- TlCoMnCl6 [P1]: r2SCAN+U+rVV10 mean Bader charge (Tl) 0.82 e, mean Bader charge (Co) 1.28 e, mean Bader charge (Mn) 1.60 e, mean Bader charge (Cl) -0.62 e
- Rb₂Np₂S₅ [Cmce]: r2SCAN+rVV10 mean Bader charge (Rb) 0.81 e, mean Bader charge (Np) 2.02 e, mean Bader charge (S) -1.13 e
- Zr2V6Sb9 [P4/nmm]: r2SCAN meta-GGA mean Bader charge (Zr) 1.41 e, mean Bader charge (V) 0.78 e, mean Bader charge (Sb) -0.83 e
- RhPt₂B [Cm]: r2SCAN meta-GGA mean Bader charge (Rh) 0.04 e, mean Bader charge (Pt) -0.26 e, mean Bader charge (B) 0.48 e
- Ta₄NiB [P4/mcc]: r2SCAN meta-GGA mean Bader charge (Ta) 0.68 e, mean Bader charge (Ni) -1.20 e, mean Bader charge (B) -1.53 e
- C8H10CdClN5O2S2 [P21]: r2SCAN+rVV10 mean Bader charge (Cd) 1.29 e, mean Bader charge (C) 0.58 e, mean Bader charge (O) -1.27 e, mean Bader charge (N) -1.27 e, mean Bader charge (H) 0.31 e, mean Bader charge (S) 0.27 e
- La₂Cu₃Zn₄Al [P-4m2]: r2SCAN meta-GGA mean Bader charge (La) 1.50 e, mean Bader charge (Cu) -0.59 e, mean Bader charge (Zn) -0.51 e, mean Bader charge (Al) 0.81 e
- SrAlTcO5 [C2/c]: r2SCAN meta-GGA mean Bader charge (Sr) 1.65 e, mean Bader charge (Al) 2.56 e, mean Bader charge (Tc) 2.42 e, mean Bader charge (O) -1.33 e
- KRhAs₂O₇ [P-1]: r2SCAN meta-GGA mean Bader charge (K) 0.89 e, mean Bader charge (Rh) 1.54 e, mean Bader charge (As) 2.77 e, mean Bader charge (O) -1.14 e
- dirubidium uranium hexachloride [P2₁/c]: r2SCAN+U mean Bader charge (Rb) 0.89 e, mean Bader charge (U) 2.42 e, mean Bader charge (Cl) -0.70 e
- AcAg₂BS₄ [I222]: r2SCAN meta-GGA mean Bader charge (Ag) 0.35 e, mean Bader charge (Ac) 2.11 e, mean Bader charge (B) 1.62 e, mean Bader charge (S) -1.11 e
- PdAuSi [F-43m]: r2SCAN meta-GGA mean Bader charge (Pd) -0.29 e, mean Bader charge (Au) -0.62 e, mean Bader charge (Si) 0.91 e
- Ca₂ZnGe [P2₁/m]: r2SCAN meta-GGA mean Bader charge (Ca) 1.35 e, mean Bader charge (Zn) -0.88 e, mean Bader charge (Ge) -1.82 e
- BiCu₂Se₃ [C2/m]: r2SCAN+rVV10 mean Bader charge (Bi) 1.08 e, mean Bader charge (Cu) 0.41 e, mean Bader charge (Se) -0.63 e
- ZrTiFe₄ [P-3m1]: r2SCAN meta-GGA mean Bader charge (Zr) 1.34 e, mean Bader charge (Ti) 1.25 e, mean Bader charge (Fe) -0.65 e
- NbV₂Pt₈ [C2/m]: r2SCAN meta-GGA mean Bader charge (Nb) 1.71 e, mean Bader charge (V) 1.37 e, mean Bader charge (Pt) -0.56 e
- K₃Mn₂SnBr₉ [P-3m1]: r2SCAN+U+rVV10 mean Bader charge (K) 0.90 e, mean Bader charge (Mn) 1.35 e, mean Bader charge (Sn) 1.23 e, mean Bader charge (Br) -0.74 e
- YPd₂Si₂ [I4/mmm]: r2SCAN meta-GGA mean Bader charge (Y) 1.77 e, mean Bader charge (Pd) -0.85 e, mean Bader charge (Si) -0.04 e
- Ni₂Pd₅Au₅ [C2/m]: r2SCAN meta-GGA mean Bader charge (Ni) 0.46 e, mean Bader charge (Pd) 0.00 e, mean Bader charge (Au) -0.18 e
- SrPd₄CuSb₂ [R-3m]: r2SCAN meta-GGA mean Bader charge (Sr) 1.42 e, mean Bader charge (Pd) -0.52 e, mean Bader charge (Cu) 0.27 e, mean Bader charge (Sb) 0.19 e
- BaCaCuGa [R3m]: r2SCAN+rVV10 mean Bader charge (Ba) 0.91 e, mean Bader charge (Ca) 1.04 e, mean Bader charge (Cu) -0.86 e, mean Bader charge (Ga) -1.09 e
- Ba₂IrAu [P2₁/m]: r2SCAN meta-GGA mean Bader charge (Ba) 1.18 e, mean Bader charge (Ir) -1.27 e, mean Bader charge (Au) -1.09 e
- La₄ZrZn₅ [P4/mmm]: r2SCAN meta-GGA mean Bader charge (La) 1.08 e, mean Bader charge (Zr) 1.05 e, mean Bader charge (Zn) -1.08 e
- FeCo2Pt9 [P4/mmm]: r2SCAN meta-GGA mean Bader charge (Fe) 1.05 e, mean Bader charge (Co) 0.79 e, mean Bader charge (Pt) -0.29 e
- Rb₂CaCdCl₆ [Fm-3m]: r2SCAN+rVV10 mean Bader charge (Rb) 0.90 e, mean Bader charge (Ca) 1.58 e, mean Bader charge (Cd) 1.25 e, mean Bader charge (Cl) -0.77 e
- ZrMn₆Si₆ [P6/mmm]: r2SCAN meta-GGA mean Bader charge (Zr) 1.61 e, mean Bader charge (Mn) 0.14 e, mean Bader charge (Si) -0.41 e
- MnFe₃Sb₂(PO₄)₆ [P1]: r2SCAN+U mean Bader charge (Mn) 1.95 e, mean Bader charge (Fe) 2.05 e, mean Bader charge (Sb) 2.12 e, mean Bader charge (P) 3.89 e, mean Bader charge (O) -1.49 e
- CaRhAs [I4/mmm]: r2SCAN meta-GGA mean Bader charge (Ca) 1.36 e, mean Bader charge (Rh) -0.38 e, mean Bader charge (As) -0.98 e
- Pd₁₂Cu₆Sn [R-3]: r2SCAN meta-GGA mean Bader charge (Pd) -0.21 e, mean Bader charge (Cu) 0.25 e, mean Bader charge (Sn) 0.94 e
- Sc₃NiGa₃Sn₂ [P-62m]: r2SCAN meta-GGA mean Bader charge (Sc) 1.48 e, mean Bader charge (Ni) -0.95 e, mean Bader charge (Ga) -0.28 e, mean Bader charge (Sn) -1.34 e
- Yb₂O₂(CO₃) [Cmcm]: r2SCAN meta-GGA mean Bader charge (Yb) 2.18 e, mean Bader charge (C) 2.38 e, mean Bader charge (O) -1.35 e
- Cs₂Ag₂PdBr₆ [C2/m]: r2SCAN+rVV10 mean Bader charge (Cs) 0.85 e, mean Bader charge (Ag) 0.45 e, mean Bader charge (Pd) 0.40 e, mean Bader charge (Br) -0.50 e